Simulation summary

Calculations on tetragonal ZnAu₅Sr in I4̄m2 with r2SCAN meta-GGA yield an atomic volume of 19.6 Å^3/atom.